At the optB88-vdW level, In2AlPSb2 [I-4m2] shows a lowest zone-center optical phonon frequency (negative if imaginary) of 51.64 cm-1.

According to MACE-MPA-0 (machine-learned potential), VNi3Si4 [Pm] has a lowest zone-center optical phonon frequency (negative if imaginary) of 127.8 cm-1.